DFT results

Crystal	Symmetry	Case	Functional	Remark	Result
Mg2LaTe3F	P-6m2	+1.6% biaxial strain in the (0001) plane	PBE	-	volume 27.0 Å³/atom
MnAsTe3	C2/m	-	rev-vdW-DF2	-	mean distance from the As site to its 4 nearest neighbours 2.754 Å
SrSnF4	R-3m	-	PBE	-	hole mass (harmonic mean over directions) 3.198 m_e
Cs2LiGaI6	P4/mmm	-	PBE	-	density 4.365 g/cm³; mean distance to the nearest neighbour 3.100 Å; lattice constant a 5.895 Å; lattice constant c 12.08 Å; mean distance from the Ga site to its 6 nearest neighbours 2.870 Å
ordered In0.5Ga1.5O3	Cm	-	rSCAN	doubtful: it includes the strain energy of another functional's geometry	formation energy -2.05 eV/atom
Mg3Au	P63/mmc	+1.6% biaxial strain in the (0001) plane, other dimensions held	optB88-vdW	-	density of states within about 0.2 eV of the Fermi level 0.275 states/eV per atom; energy relative to the unstrained cell 4.754 meV/atom; mean in-plane stress, positive in tension 2.243 GPa
PdNiSn2	Pmc2_1	-	PET-OMat-S (machine-learned potential)	-	shear modulus (Hill average) 31.40 GPa; Young's modulus (Hill average) 85.16 GPa; Poisson's ratio (Hill average) 0.356; longitudinal speed of sound in a polycrystal 3.938 km/s; transverse speed of sound in a polycrystal 1.862 km/s; elastic Debye temperature 236.1 K
α-beryllium chloride	Ibam	+3.6% biaxial strain in (001), no Poisson relaxation	r2SCAN+D3(BJ)	-	mean electron effective mass 0.54 m_e